| formula | space group | system | theory | defect formation enthalpy ΔH$_f$ [eV] |
|---|---|---|---|---|
| ordered In$_{0.8}$Al$_{0.2}$P$_{0.2}$As$_{0.8}$ | Cm | Al$_\text{i}^{0}$, supercell size: 30 atoms, reference: pure elements | PET-OMat-S+D3(BJ) (machine-learned potential) | 2.21 |